Calculated properties

According to r²SCAN, the chalcopyrite cadmium germanium arsenide(110) surface has an IP of 5.2 eV. According to r²SCAN, Mn6RhPt in P4/mmm has a bulk modulus B$_{0}$ of 123 GPa. According to r2SCAN+U, monoclinic F5 Mg1 Mn1 in C2/c has a calculated E$_{gap}$ of 1.3 eV. At the r²SCAN level, tetragonal La2 Pt1 in P4/mmm shows a modulus of elasticity in shear of 15 GPa and a Young's modulus of elasticity of 43 GPa. According to HSE, monoclinic Cl5 K1 in Cm has a calculated E$_{gap}$ of 3.5 eV. At the diffusion Monte Carlo on cohesion (with LDA's fixed nodes) level, liberite (lithium beryllium silicate) shows a diffusion Monte Carlo cohesive energy of 5.69 eV per atom. According to r²SCAN, the hexagonal B1 Fe6 Ga2(11$\bar{2}$1) surface in P$\bar{6}$2m has a surface formation energy of 2.0 J/m². At the PBEsol+DMFT at 600 K with a fixed double counting, paramagnetic level, hexagonal Fe5 Ir1 in P$\bar{6}$2m (double counting: fixed, bands: pbesol, kelvin: 600) shows a charge gap of the paramagnetic DMFT solution of 0.0 eV, a m*/m$_{DFT}$ from DMFT of 3.66, a DMFT Sommerfeld coefficient per mole of formula units of 87.8 mJ/(mol K²), a largest screened local moment along one axis from paramagnetic DMFT of 1.76 μ_B and a largest equal-time local moment along one axis in DMFT of 2.42 μ_B.